a-SiO2 with 4.1 surface OH sites per nm², etch step (*O)SiCl3 + HCl(g) + H2O(g) → *OH + H2O(g) + SiCl4(g) (HCl breaking the last Si-O back bond, with H2O as the proton's relay; once the site has reacted with 2 HCl), cleavage of the 1.61 Å bond of the Si initially coordinated by O at 1.61 Å and Cl at 2.01, 2.03 and 2.04 Å, cell area 1.45 nm² by HSE06-D3(BJ)//r²SCAN+rVV10 (remark: r2SCAN+rVV10 missed its lab check on barriers; one patch of a glass that a learned potential made; one site of one small amorphous model; the surface is metastable, as it has a lower form) => ETS (relative to separated reactants) 0.22 eV, energy barrier for the back reaction from the adsorbed product complex 0.58 eV